Calculated properties

SiCl2* → SiCl* + Cl* on Si-terminated Mo3Si(110) with 14.8 Si/nm² preadsorbed, periodic surface cell of 1.35 square nanometres by RPBE//rev-vdW-DF2 (remark: the layer has a lower arrangement that the search missed) -> apparent activation barrier, referenced to the gas-phase reactant -0.49 eV, ΔΔE_TS (covered − clean, each vs. gas phase) 0.86 eV
Si2Cl6* → SiCl2SiCl3* + Cl* on tetragonal MoSi2(112), Si-terminated, 1.8 C6H6 nm⁻² precoverage, periodic surface cell of 1.65 square nanometres by RPBE//rev-vdW-DF2 -> apparent activation barrier, referenced to the gas-phase reactant 1.23 eV
the reaction HCOOH* → COOH* + H* on Ru(10-15) precovered with 8.9 CO per nm², 1.35 nm² cell by rev-vdW-DF2 (remark: this method missed its lab check on clean surfaces' barriers; the barrier may be too high, as the path starts above the reactants' lowest state; the layer rearranges into a higher form than its reference, and a lower one may exist; the search may have missed a lower arrangement of the layer; any barrier to entering the layer is left out) -> apparent activation barrier, referenced to the gas-phase reactant -0.35 eV
H abstraction from CH3OH* forming CH2OH* and H* on Ir(211) functionalized with 1.6 acac per nm², 1.82 nm² cell, acac: acetylacetonate by rev-vdW-DF2 (remark: this method missed its lab check on clean surfaces' barriers; the layer has a lower arrangement that the search missed; the layer rearranges into a higher form than its reference, and a lower one may exist; the search may have missed a lower arrangement of the layer; any barrier to entering the layer is left out) -> apparent activation barrier, referenced to the gas-phase reactant -0.43 eV
reaction Rh(CH2CHCHCH2)(Cp)* → Rh(cyclo[CCHCHCHCH])(CH2CHCHCH2)* + H* on Rh(100) by r²SCAN+rVV10//rev-vdW-DF2 (remark: the same calculation in rev-vdW-DF2 missed its lab check; it probably has a faster way to split) -> apparent activation barrier, referenced to the gas-phase reactant -4.21 eV
the reaction Sc(Me-amd)Cp2* → Sc(CH3NC(CH3)NCH2)Cp2* + H* on Al/Sc-terminated Al3Sc(111) precovered with 2.0 (Cp) per nm², 2.03 nm² cell, Me-amd: N,N'-dimethylacetamidinate by r²SCAN+rVV10//rev-vdW-DF2 (remark: the same calculation in rev-vdW-DF2 missed its lab check on clean surfaces' barriers; any barrier to entering the layer is left out) -> apparent activation barrier, referenced to the gas-phase reactant 0.17 eV
the reaction SiH4* → SiH3* + H* on Si-terminated IrSi(011) (axes b < a < c) precovered with 4.4 PF3 per nm², 1.57 nm² cell by RPBE//rev-vdW-DF2 (remark: the saddle is mainly another motion than the bond's breaking) -> apparent activation barrier, referenced to the gas-phase reactant 0.73 eV
loss of one H atom from adsorbed (CH3)2NNH2 to the Mo(110) surface, leaving CH3N(CH2)NH2* and H*, at a C6H6 precoverage of 1.7 per nm², periodic surface cell of 1.75 square nanometres by rev-vdW-DF2 (remark: this method missed its lab check on clean surfaces' barriers; any barrier to entering the layer is left out) -> apparent activation barrier, referenced to the gas-phase reactant -1.00 eV
the reaction Ni(iPr-amd)2* → Ni(iPr-amd)* + iPr-amd* on Al/Ni-terminated NiAl(110) precovered with 2.4 CH3 per nm², 1.64 nm² cell, iPr-amd: N,N'-diisopropylacetamidinate by optB88-vdW//rev-vdW-DF2 (remark: the same calculation in rev-vdW-DF2 missed its lab check on clean surfaces' barriers; any barrier to entering the layer is left out; only an estimate, as no saddle converged) -> apparent activation barrier, referenced to the gas-phase reactant -2.12 eV
reaction RuCl2(CO)3* → RuCl2(CO)2* + CO* on Ru/Si-terminated CsCl-type RuSi(110) precovered with 6.2 CH3 per nm², periodic surface cell of 0.97 square nanometres by optB88-vdW//rev-vdW-DF2 (remark: the same calculation in rev-vdW-DF2 missed its lab check on clean surfaces' barriers; the surface itself rearranges; the layer rearranges into a higher form than its reference, and a lower one may exist) -> apparent activation barrier, referenced to the gas-phase reactant -1.10 eV, ΔΔE_TS (covered − clean, each vs. gas phase) 1.55 eV
Si2H6* → SiH3SiH2* + H* on Cl-precovered, Si-terminated tetragonal WSi2(112) (8.0 Cl/nm²), periodic surface cell of 1.24 square nanometres by r²SCAN+rVV10//rev-vdW-DF2 (remark: the same calculation in rev-vdW-DF2 missed its lab check on clean surfaces' barriers; the layer has a lower arrangement that the search missed; the saddle has no imaginary mode on a rigid slab; the surface itself rearranges; may include a further rebuilding of the surface; any barrier to entering the layer is left out) -> apparent activation barrier, referenced to the gas-phase reactant 0.18 eV
the reaction CuI* → Cu* + I* on Al-terminated θ-CuAl2(001) precovered with 6.2 C2H5 per nm², 1.46 nm² cell by RPBE//rev-vdW-DF2 (remark: the layer has a lower arrangement that the search missed; the barrier may be too high, as the path starts above the reactants' lowest state; the saddle has no imaginary mode on a rigid slab; the surface itself rearranges) -> apparent activation barrier, referenced to the gas-phase reactant -0.53 eV, ΔΔE_TS (covered − clean, each vs. gas phase) 1.60 eV